Formula & System & Theory & Remark & Result \\
\hline
vacuum-separated ZrO2 (010) slab containing 6 cation layers and constructed from the monoclinic structure (space group P21/c) & surface oxygen replaced by chlorine (2 Cl per O), 1 O exchanged per side per 27 Å² & r²SCAN+rVV10 & not checked against measurements & surface relaxation of the metal-layer spacing d_1,2 compared with the bulk crystal (first layer outermost, mean of both surfaces) 0.6 %; surface relaxation of the metal-layer spacing d_2,3 compared with the bulk crystal (first layer outermost, mean of both surfaces) -0.1 %; surface relaxation of the metal-layer spacing d_3,4 compared with the bulk crystal (first layer outermost, mean of both surfaces) 0.2 % \\
freestanding (011)-oriented HfO2 thin film 8 cation layers thick, cut from the ferroelectric orthorhombic Pca2_1 phase & polar direction c, strained +3% along both in-plane directions, compensating ions added per 39 Å² cell: 1 OH⁻ on the positive side, 1 H⁺ on the negative side & r²SCAN+rVV10 & not checked against measurements & Δd_1,2/d_bulk (cation layers counted from the positive-polarization face) -23.9 %; Δd_2,3/d_bulk (cation layers counted from the positive-polarization face) 12.1 %; Δd_3,4/d_bulk (cation layers counted from the positive-polarization face) -4.3 %; Δd_4,5/d_bulk (cation layers counted from the positive-polarization face) 3.9 %; Δd_5,6/d_bulk (cation layers counted from the positive-polarization face) -4.0 %; Δd_6,7/d_bulk (cation layers counted from the positive-polarization face) 7.1 % \\